Simulation summary

Crystal, Symmetry, Case, Method, Calculated Eg (direct) [eV]
orthorhombic CdZn₂Se₃, #44, at 1 GPa, PBEsol, 0.920
hexagonal KZnSb, #187, -, PBEsol, 0.655